Crystal; Space group; lab value; Functional; E_f [eV per atom]
lead(II) carbonate; R3m, rhombohedral; PbCO3 (cerussite, Pnma): formation enthalpy = -700 kJ/mol (298 K); rev-vdW-DF2; -1.5